First-principles data

Compound  Symmetry  System  Functional  Result
Mn2Co3Ge  P-3m1  at 6 GPa  MS-PBEl  net spin moment 1.50 μB per atom
InYSe2  C2/c  on the lattice of InBiSe2  DFT-r2SCAN  avg. NN distance r_NN 2.876 Å; average Y-site bond length (2 nearest neighbors) 2.821 Å